Simulation summary

DFT (PBEsol) run on cubic Al-Sc compound Al3Sc in Pm-3m, randomly distributed Sb_Al substitutional defects, defect-to-lattice-site ratio 2.9:100, corresponding to 4% of the aluminum positions finished: shortest Sb–Sb distance = 3.16 angstrom, minimum interatomic distance r_min for Sb-Sc pairs = 2.86 angstrom, minimum interatomic distance r_min for Sb-Al pairs = 2.88 angstrom, shortest Sc–Sc distance = 4.05 angstrom, minimum interatomic distance r_min for Sc-Al pairs = 2.81 angstrom, shortest Al–Al distance = 2.75 angstrom